Calculated properties

r²SCAN on r²SCAN+rVV10 geometries gives intact adsorbed SiHMe(OEt)2 on α-cristobalite SiO2(101) with 4.9 single silanols per nm² (coverage 0.61 per nm²) an adsorption-induced vacuum level shift ΔE_vac (relative to the surface without adsorbate) of -0.62 eV. r²SCAN on r²SCAN+rVV10 geometries predicts that intact adsorbed CH3F on bare α-Al2O3(0001) (coverage 0.73 per nm²) has an adsorption-induced vacuum level shift ΔE_vac (relative to the surface without adsorbate) of -0.51 eV. r²SCAN on r²SCAN+rVV10 geometries predicts that the adsorbed product of the step O-H* + Ti(OiPr)4 → O-Ti(OiPr)3* + iPrOH on hydroxylated monoclinic HfO2 (001) facet with 7.6 μ-OH groups per nm² (adsorbate coverage of 0.95 per nm²) (remark: the product may have lower forms) has an adsorption-induced vacuum level shift ΔE_vac (relative to the surface without adsorbate) of -0.74 eV. r²SCAN on r²SCAN+rVV10 geometries predicts that intact adsorbed Zr(NEtMe)4 on hydroxylated monoclinic ZrO2(-111), with 4.5 bridging OH per nm² (coverage 0.75 per nm²) (remark: a bond of the surface opens) has an adsorption-induced vacuum level shift ΔE_vac (relative to the surface without adsorbate) of -0.40 eV. r²SCAN on r²SCAN+rVV10 geometries predicts that intact adsorbed AlHMe2 on Si(100)-(2×1), with one Cl on each dimer atom (coverage 0.85 per nm²) (remark: at best metastable, as a reacted form is lower) has an adsorption-induced vacuum level shift ΔE_vac (relative to the surface without adsorbate) of -0.01 eV. r²SCAN on r²SCAN+rVV10 geometries gives reacted H2O2 (split into O2 (on Ga) and 2 × H (on O)) on clean β-Ga2O3(010) surface (adsorbate coverage of 0.73 per nm²) (remark: the surface is metastable, as it has a lower form; other products may be lower) an adsorption-induced vacuum level shift ΔE_vac (relative to the surface without adsorbate) of 0.14 eV. r²SCAN on r²SCAN+rVV10 geometries predicts that the adsorbed product of the step MeOH → OMe* + H* (MeOH dissociates at a bond to H) on clean rutile TiO2(110) (adsorbate coverage of 0.87 per nm²) (remark: the product may have lower forms) has an adsorption-induced vacuum level shift ΔE_vac (relative to the surface without adsorbate) of -0.62 eV.